Formula & Symmetry & Case & Method & Calculated bandgap [eV] \\
\hline
CsGaSe$_2$ & C2/c & under an applied pressure of 2 GPa & HSE06 & 3.52 \\